DFT results

Q: What does r2SCAN give for a substitutional mercury impurity at the indium site (HgIn) in hexagonal AuIn [P63/mmc, No. 194] (1-in-16 replacement)?
A: The substitution energy is 0.64 eV.

Q: What does r2SCAN+rVV10 give for the (110) facet of cubic ThNiPb [F-43m, No. 216] (7.0 Å slab)?
A: The work function is 3.61 eV.

Q: What does vdW-DF2 give for SrRuZnP [P4/nmm] (remark: doubtful: it includes the strain energy of another functional's geometry)?
A: The formation energy is -0.61 eV per atom.

Q: What does rev-vdW-DF2 give for the (001) facet of orthorhombic BaPtAl2 [Cmcm, No. 63] (14.6 Å slab)?
A: The work function is 3.49 eV.

Task: estimate the r2SCAN result for a substitutional sulfur impurity at the carbon site (SC) in Ti2AlC MAX phase [P63/mmc, No. 194] (1-in-8 replacement).
Answer: density of states within about 0.4 eV of the Fermi level 0.417 states/eV per atom

Q: What does DSH give for a substitutional lead impurity at the gallium site (PbGa) (site 2 of 3) in trigonal ScIn2Ga3N6 [P3m1, No. 156] (dopant: Pb, 16.7%)?
A: The calculated gap between filled and empty levels is 0.000 eV.

Q: What does HSE12s give for the (010) facet of monoclinic CaZnAs [C2/m, No. 12] (10.5 Å slab)?
A: The calculated smallest direct gap is 1.016 eV.

Q: What does PET-OMat-S (machine-learned potential) give for a neutral missing sodium atom (VNa) in monoclinic NaNbS6 [Cc, No. 9] (relative to the pure elements, supercell of 32 atoms)?
A: The formation energy is 2.24 eV.